Formula	Case	Method	Remark	Result
adsorbate-free cubic-phase TaN(100) with structural distortion	surface Ta atom (bonded to H and 4 N, and to Si of the adsorbate; 0.5 Å below the adsorbate-free surface's top heavy atom; one of 2 alike) beside reacted SiH3 (split into SiH (on N and Ta) and 2 × H (on Ta)), at a coverage of 0.65/nm²	r2SCAN+rVV10	the thin slab distorts; the surface is metastable, as it has a lower form; other products may be lower	bond length Ta-H 1.81 Å; shortest bond length Ta-N 2.26 Å; longest bond length Ta-N 2.33 Å; bond length Ta-Si (to the adsorbate) 2.54 Å
reaction Ni(CH2CHCH)(Cp)* → Ni(Cp)* + CH2CHCH* on Al-terminated NiAl(100)	-	RPBE//rev-vdW-DF2	this method puts whole depositions too far uphill	reaction energy (each species adsorbed separately) -1.28 eV